DFT results

When the reaction Mo(OH)Cl4* → MoOCl4* + H* on Mo/N-terminated β-Mo2N(001) is calculated with rev-vdW-DF2, the length of the breaking O-H bond in the transition state is 1.31 angstrom, the magnitude of the imaginary frequency at the transition state in the rigid-slab approximation is 1510 cm^-1, the Bader charge on the adsorbate in the transition state (net) is -1.46 e and the E_ZPE(TS) − E_ZPE(IS) is -0.20 eV.

When the CH3CH2OH* + Cl* → CH3CH2O* + HCl* step on the (110) surface of Mo is calculated with rev-vdW-DF2, the length of the breaking O-H bond in the transition state is 1.91 angstrom, the forming H-Cl bond distance at the TS is 1.34 angstrom, the magnitude of the imaginary frequency at the transition state in the rigid-slab approximation is 250 cm^-1, the Bader charge on the adsorbate in the transition state (net) is -0.70 e and the E_ZPE(TS) − E_ZPE(IS) is -0.14 eV.

We ran rev-vdW-DF2 on the reaction H2O* + Br* → HBr* + OH* on Si-terminated hexagonal MoSi2(10-11) and found that its length of the breaking O-H bond in the transition state is 1.38 angstrom, its forming H-Br bond distance at the TS is 1.59 angstrom, its magnitude of the imaginary frequency at the transition state in the rigid-slab approximation is 193 cm^-1, its Bader charge on the adsorbate in the transition state (net) is -0.71 e and its E_ZPE(TS) − E_ZPE(IS) is -0.13 eV.

When the CH3OH* + F* → CH3O* + HF* step on the (111) surface of Rh is calculated with rev-vdW-DF2, the length of the breaking O-H bond in the transition state is 2.06 angstrom, the forming H-F bond distance at the TS is 0.95 angstrom, the magnitude of the imaginary frequency at the transition state in the rigid-slab approximation is 147 cm^-1, the Bader charge on the adsorbate in the transition state (net) is -0.48 e and the E_ZPE(TS) − E_ZPE(IS) is -0.07 eV.

When COH* dissociation to CO* and H* on NiSi(010) with mixed Ni/Si termination (indexed with b < a < c) is calculated with rev-vdW-DF2, the length of the breaking O-H bond in the transition state is 1.36 angstrom, the magnitude of the imaginary frequency at the transition state in the rigid-slab approximation is 1392 cm^-1, the Bader charge on the adsorbate in the transition state (net) is -1.56 e and the E_ZPE(TS) − E_ZPE(IS) is -0.17 eV.

When the reaction CH2OH* → HCHO* + H* on Al-terminated γ-TiAl(110) is calculated with rev-vdW-DF2, the length of the breaking O-H bond in the transition state is 1.32 angstrom, the magnitude of the imaginary frequency at the transition state in the rigid-slab approximation is 1317 cm^-1, the Bader charge on the adsorbate in the transition state (net) is -1.54 e and the E_ZPE(TS) − E_ZPE(IS) is -0.20 eV.

When the bond scission of adsorbed CH3C(CH3)OH that gives CH3C(CH3)O* and H* on tungsten (110) is calculated with rev-vdW-DF2, the length of the breaking O-H bond in the transition state is 1.30 angstrom, the magnitude of the imaginary frequency at the transition state in the rigid-slab approximation is 1360 cm^-1, the Bader charge on the adsorbate in the transition state (net) is -0.79 e and the E_ZPE(TS) − E_ZPE(IS) is -0.18 eV.

We ran rev-vdW-DF2 on bond cleavage in H2O* to yield OH* and H* on Ru(10-15) with an acetylacetonate adlayer of 1.8 ligands nm⁻² (1.69 nm² cell, acac: acetylacetonate) (remark: the barrier may be far too high, as the path may not begin at the reactant's lowest pose) and found that its length of the breaking O-H bond in the transition state is 1.50 angstrom, its magnitude of the imaginary frequency at the transition state in the rigid-slab approximation is 909 cm^-1, its Bader charge on the adsorbate in the transition state (net) is -0.33 e and its E_ZPE(TS) − E_ZPE(IS) is -0.24 eV.

We ran rev-vdW-DF2 on the reaction Hacac* → acac* + H* on Al-terminated θ-CuAl2(001) (Hacac: acetylacetone (enol), acac: acetylacetonate) and found that its length of the breaking O-H bond in the transition state is 1.27 angstrom, its magnitude of the imaginary frequency at the transition state in the rigid-slab approximation is 1228 cm^-1, its Bader charge on the adsorbate in the transition state (net) is -2.54 e and its E_ZPE(TS) − E_ZPE(IS) is -0.18 eV.

When the reaction RuO3(OH)* → RuO4* + H* on Ru/Si-terminated CsCl-type RuSi(110) is calculated with rev-vdW-DF2, the length of the breaking O-H bond in the transition state is 1.43 angstrom, the magnitude of the imaginary frequency at the transition state in the rigid-slab approximation is 1159 cm^-1, the Bader charge on the adsorbate in the transition state (net) is -3.75 e and the E_ZPE(TS) − E_ZPE(IS) is -0.17 eV.

We ran rev-vdW-DF2 on the elementary step CHOH* → HCO* + H* at the Co/Si-terminated (110) surface of CoSi2 and found that its length of the breaking O-H bond in the transition state is 1.31 angstrom, its magnitude of the imaginary frequency at the transition state in the rigid-slab approximation is 1277 cm^-1, its Bader charge on the adsorbate in the transition state (net) is -1.35 e and its E_ZPE(TS) − E_ZPE(IS) is -0.19 eV.

When the decomposition of the OH adsorbate to H and O adatoms on mixed Co/Si-terminated CoSi(100) is calculated with rev-vdW-DF2, the length of the breaking O-H bond in the transition state is 1.45 angstrom, the magnitude of the imaginary frequency at the transition state in the rigid-slab approximation is 1289 cm^-1, the Bader charge on the adsorbate in the transition state (net) is -1.16 e and the E_ZPE(TS) − E_ZPE(IS) is -0.19 eV.

When the reaction H2O* + I* → HI* + OH* on Ni(111) is calculated with rev-vdW-DF2, the length of the breaking O-H bond in the transition state is 2.01 angstrom, the forming H-I bond distance at the TS is 1.69 angstrom, the magnitude of the imaginary frequency at the transition state in the rigid-slab approximation is 167 cm^-1, the Bader charge on the adsorbate in the transition state (net) is -0.36 e and the E_ZPE(TS) − E_ZPE(IS) is -0.15 eV.

We ran rev-vdW-DF2 on the reaction H2O* + I* → HI* + OH* on Al-terminated Al3Ta(110) and found that its length of the breaking O-H bond in the transition state is 1.64 angstrom, its forming H-I bond distance at the TS is 1.71 angstrom, its magnitude of the imaginary frequency at the transition state in the rigid-slab approximation is 5 cm^-1, its Bader charge on the adsorbate in the transition state (net) is -0.93 e and its E_ZPE(TS) − E_ZPE(IS) is -0.13 eV.

We ran rev-vdW-DF2 on the reaction H2O* + Cl* → HCl* + OH* on Al-terminated RuAl(100) and found that its length of the breaking O-H bond in the transition state is 2.75 angstrom, its forming H-Cl bond distance at the TS is 1.31 angstrom, its magnitude of the imaginary frequency at the transition state in the rigid-slab approximation is 251 cm^-1, its Bader charge on the adsorbate in the transition state (net) is -1.00 e and its E_ZPE(TS) − E_ZPE(IS) is -0.13 eV.

We ran rev-vdW-DF2 on the reaction H2O* + O* → 2 OH* on Pt(111) and found that its length of the breaking O-H bond in the transition state is 1.18 angstrom, its forming H-O bond distance at the TS is 1.24 angstrom, its magnitude of the imaginary frequency at the transition state in the rigid-slab approximation is 647 cm^-1, its Bader charge on the adsorbate in the transition state (net) is -0.67 e and its E_ZPE(TS) − E_ZPE(IS) is -0.08 eV.

When the reaction CH2OH* → HCHO* + H* on N/Ti-terminated TiN(100) is calculated with rev-vdW-DF2, the length of the breaking O-H bond in the transition state is 1.29 angstrom, the magnitude of the imaginary frequency at the transition state in the rigid-slab approximation is 976 cm^-1, the Bader charge on the adsorbate in the transition state (net) is -0.55 e and the E_ZPE(TS) − E_ZPE(IS) is -0.12 eV.

We ran rev-vdW-DF2 on the reaction Me-amd* + H2O* → HMe-amd* + OH* on Cu(111) (HMe-amd: N,N'-dimethylacetamidine, Me-amd: N,N'-dimethylacetamidinate) and found that its length of the breaking O-H bond in the transition state is 1.14 angstrom, its forming N-H bond distance at the TS is 1.37 angstrom, its magnitude of the imaginary frequency at the transition state in the rigid-slab approximation is 373 cm^-1, its Bader charge on the adsorbate in the transition state (net) is -0.54 e and its E_ZPE(TS) − E_ZPE(IS) is -0.07 eV.

We ran rev-vdW-DF2 on the bond scission of adsorbed COOH that gives CO2* and H* on cobalt (0001) and found that its length of the breaking O-H bond in the transition state is 1.42 angstrom, its magnitude of the imaginary frequency at the transition state in the rigid-slab approximation is 1416 cm^-1, its Bader charge on the adsorbate in the transition state (net) is -0.62 e and its E_ZPE(TS) − E_ZPE(IS) is -0.23 eV.

When the reaction Hacac* → acac* + H* on Si-terminated PtSi(011) (axes b < a < c) (Hacac: acetylacetone (enol), acac: acetylacetonate) is calculated with rev-vdW-DF2, the length of the breaking O-H bond in the transition state is 1.28 angstrom, the magnitude of the imaginary frequency at the transition state in the rigid-slab approximation is 1269 cm^-1, the Bader charge on the adsorbate in the transition state (net) is -0.47 e and the E_ZPE(TS) − E_ZPE(IS) is -0.17 eV.

When the elementary step CH2OH* → HCHO* + H* at the Al/Rh-terminated (110) surface of RhAl is calculated with rev-vdW-DF2, the length of the breaking O-H bond in the transition state is 1.36 angstrom, the magnitude of the imaginary frequency at the transition state in the rigid-slab approximation is 1074 cm^-1, the Bader charge on the adsorbate in the transition state (net) is -0.69 e and the E_ZPE(TS) − E_ZPE(IS) is -0.19 eV.

When the reaction H2O* + Cl* → HCl* + OH* on Si-terminated TaSi2(10-12) is calculated with rev-vdW-DF2, the length of the breaking O-H bond in the transition state is 1.38 angstrom, the forming H-Cl bond distance at the TS is 1.45 angstrom, the magnitude of the imaginary frequency at the transition state in the rigid-slab approximation is 178 cm^-1, the Bader charge on the adsorbate in the transition state (net) is -0.79 e and the E_ZPE(TS) − E_ZPE(IS) is -0.13 eV.

We ran rev-vdW-DF2 on the reaction H2O* → OH* + H* on Ir(111) precovered with 5.8 O per nm² (1.03 nm² cell) and found that its length of the breaking O-H bond in the transition state is 1.56 angstrom, its magnitude of the imaginary frequency at the transition state in the rigid-slab approximation is 563 cm^-1, its Bader charge on the adsorbate in the transition state (net) is -0.18 e and its E_ZPE(TS) − E_ZPE(IS) is -0.18 eV.

When H2O_ads + O_ads → 2 OH_ads over Al3Ti(110) with Al termination is calculated with rev-vdW-DF2, the length of the breaking O-H bond in the transition state is 1.32 angstrom, the forming H-O bond distance at the TS is 1.17 angstrom, the magnitude of the imaginary frequency at the transition state in the rigid-slab approximation is 635 cm^-1, the Bader charge on the adsorbate in the transition state (net) is -1.79 e and the E_ZPE(TS) − E_ZPE(IS) is -0.11 eV.